Calculated properties

[GGA-PBEsol] NaNbO3 (R3c): shear modulus (Hill average) = 54.25 GPa, Young's modulus (Hill average) = 141.0 GPa, elastic constant C11 = 213.5 GPa, elastic constant C12 = 76.10 GPa, elastic constant C13 = 69.16 GPa, elastic constant C33 = 201.9 GPa
[DFT-LDA] ScInO3 (R3c): shear modulus (Hill average) = 73.51 GPa, Young's modulus (Hill average) = 195.3 GPa, elastic constant C11 = 313.9 GPa, elastic constant C12 = 168.5 GPa, elastic constant C13 = 131.5 GPa